C4 Mo2 Ti1 W1 (space group No. 25) by DFT-PBEsol -> calculated band-gap energy 0.0 eV